compound & system & method & remark & ΔBE(Co 2p3/2) vs. the substrate peak [eV] \\
\hline
adsorbate-free CoSi2(111) cut to expose an intact Si-Co-Si sandwich layer & surface Co atom (bonded to 7 Si, and to S of the adsorbate; 0.3 Å below the adsorbate-free surface's top heavy atom) beside intact adsorbed H2S, surface coverage 0.91 nm⁻² & PBEsol ΔSCF on r²SCAN+rVV10 geometries & its lab check passed, but had no case like this; at best metastable, as a reacted form is lower & -0.14 \\